According to LDA, a (101) superlattice of rutile TiO2 and GeO2 (1 and 1 cation planes in turn, stress-free, space group P21/c, the ideal rutile cell's axes, single domain at 0 K and fixed strain) (remark: the same calculation in r2SCAN+rVV10 missed its lab check; undoped rutile TiO2 comes out much too soft) has a permittivity between fields of ±1 MV/cm (normal to the layers) of 46.5, a polarization induced by 1 MV/cm (normal to the layers) of 4.03 μC/cm² and an energy density stored at 1 MV/cm (normal to the layers) of 1.99 J/cm³.
According to r²SCAN+rVV10 with PBEsol's Born charges and ε∞, Ruddlesden-Popper-type Ba2TiO4 (coherent (001) film at -2% biaxial strain, one I4/mmm domain, ideal R-P cell axes chosen so that a ≤ b, 0 K, strain held constant) (remark: this method missed its lab check) has a permittivity between fields of ±1 MV/cm (normal to the film) of 21.8, a polarization induced by 1 MV/cm (normal to the film) of 1.84 μC/cm² and an energy density stored at 1 MV/cm (normal to the film) of 0.92 J/cm³.
At the LDA level, Ba-site-substituted BaTiO3 in the perovskite structure (6 Ca per 8 f.u.) (single-domain crystal at 0 K modeled by one zero-stress SQS, strain held fixed, space group P42mc, pseudocubic lattice constants a ≤ b ≤ c) (remark: the same calculation in r2SCAN+rVV10 missed its lab check; the perovskite cell's tilts and polarity may come from its cation order; the cell is polar, so this may be a frozen ferroelectric's response) shows a permittivity between fields of ±1 MV/cm (along b) of 139, a polarization induced by 1 MV/cm (along b) of 12.21 μC/cm² and an energy density stored at 1 MV/cm (along b) of 5.47 J/cm³.
According to LDA, rutile TiO2 with 2 Ga for Ti and 1 O vacancy in 8 formula units (lowest arrangement found, (110) film clamped to the lattice of RuO2, space group P1, the ideal rutile cell's axes a ≤ b, single domain at 0 K and fixed strain) (remark: the same calculation in r2SCAN+rVV10 missed its lab check; for one orientation of the dopants; the cell is polar, so this may be a frozen ferroelectric's response; undoped rutile TiO2 comes out much too soft) has a permittivity between fields of ±1 MV/cm (normal to the film) of 82.4, a polarization induced by 1 MV/cm (normal to the film, in the stiffer sense) of 5.62 μC/cm² and an energy density stored at 1 MV/cm (normal to the film, in the stiffer sense) of 2.69 J/cm³.